compound  system  functional  remark  result
bare Ge(100), with buckled dimers (p(2×2))  reaction ZnEt2 → ZnEt* + Et* (dissociative adsorption), 1.28 nm² supercell  r²SCAN+rVV10  -  change in zero-point energy on adsorption, before reaction -0.03 eV; ZPE(product) − ZPE(separated reactants) 0.04 eV
bare Al(111)  reaction MoOCl4 → MoOCl3* + Cl* (dissociative adsorption), 1.10 nm² cell  r²SCAN+rVV10  -  change in zero-point energy on adsorption, before reaction 0.00 eV
hydroxylated bixbyite In2O3(111) surface with a bridging OH density of 3.4 nm⁻²  reaction O-InMe2* + O3 → O-InMe(OOOMe)* (oxidant's insertion; following O-H* + InMe3 → O-InMe2* + CH4; the grafted In is bonded to one O and one OH of the surface), 1.78 nm² supercell  r²SCAN+rVV10  the surface has already gained unpaired spins  change in zero-point energy on adsorption, before reaction -0.03 eV
hydroxylated hexagonal La2O3(0001), with 10.0 OH per nm²  reaction O-H* + Zr(NEtMe)4 → O-Zr(NEtMe)3* + HNEtMe (first ligand exchange), 1.20 nm² cell  r²SCAN+rVV10  -  change in zero-point energy on adsorption, before reaction 0.03 eV; ZPE correction to the reaction energy, separated reactants → separated products 0.06 eV
β-Si3N4(0001) with 6.0 NH2 and 6.0 NH per nm²  reaction N-H* + Cu(acac)2 → N-Cu(acac)* + Hacac (first ligand exchange), 1.50 nm² cell  r²SCAN+rVV10  -  change in zero-point energy on adsorption, before reaction 0.00 eV; ZPE correction to the reaction energy, separated reactants → separated products -0.04 eV
hydroxylated monoclinic HfO2(-111), with 2.3 terminal OH, 2.3 bridging OH and 2.3 H2O per nm²  reaction O-H* + TiCl4 → O-TiCl3* + HCl (first ligand exchange), 1.31 nm² cell  r²SCAN+rVV10  includes a rearrangement of the surface; other bonds change too  ZPE contribution to the adsorption energy of the intact reactant 0.04 eV
hydroxylated α-Al2O3(0001) with 15.3 bridging OH/nm²  reaction O-AlMe(OiPr)* + O3 → O-Al(OiPr)(CH2-OOOH)* (oxidant's insertion; following O-H* + AlMe2(OiPr) → O-AlMe(OiPr)* + CH4; the grafted Al is bonded to one O and one OH of the surface), 1.37 nm² supercell  r²SCAN+rVV10  an electron probably moves on adsorption; its electronic state is in doubt; the surface has already gained unpaired spins  change in zero-point energy on adsorption, before reaction -0.02 eV
Si(100)-(2×1), with one H on each dimer atom  reaction Si-H* + Ni(iPr-amd)2 → Si-Ni(iPr-amd)* + HiPr-amd (ligand exchange on a hydrogen-ended surface; iPr-amd = N,N'-diisopropylacetamidinato), 1.18 nm² cell  r²SCAN+rVV10  -  change in zero-point energy on adsorption, before reaction 0.03 eV; ZPE correction to the reaction energy, separated reactants → separated products 0.15 eV
adsorbate-free anatase TiO2(001)  etch step COF2(g) → COF (on 1 O and 1 Ti) + F (on 1 Ti) (COF2 breaking its C-F bond), 1.28 nm² supercell  r²SCAN+rVV10  the adsorbed state is a chemically bound adduct; the path starts from an adduct; the surface is metastable, as it has a lower form  ZPVE correction to the adsorption energy before reaction 0.07 eV